Ag3MoBr8 (space group C222) by r2SCAN+U+rVV10 -> local magnetic moment on Mo 2.26 Bohr magnetons
MgNbIrCu (space group #216) by DFT (r2SCAN) -> local magnetic moment on Nb 0.07 Bohr magnetons
Ag2MnPuO6 (space group R-3) by DFT (r2SCAN) -> local magnetic moment on Ag -0.05 Bohr magnetons, local magnetic moment on Mn 2.55 Bohr magnetons, local magnetic moment on Pu 2.37 Bohr magnetons, local magnetic moment on O -0.11 Bohr magnetons
ZnPaBr6 (space group C2/m) by r2SCAN+rVV10 -> local magnetic moment on Pa 0.97 Bohr magnetons
Rb₃Pb₂US₆ (space group #12) by r2SCAN+rVV10 -> local magnetic moment on U 1.21 Bohr magnetons
Ag2PbPuBr8 (space group P-1) by r2SCAN+rVV10 -> local magnetic moment on Pu 4.09 Bohr magnetons
Na₂TiVO₅ (space group #36) by r2SCAN+U -> local magnetic moment on V 0.70 Bohr magnetons
VRu2Ir (space group Ama2) by DFT (r2SCAN) -> local magnetic moment on V 0.57 Bohr magnetons, local magnetic moment on Ir -0.07 Bohr magnetons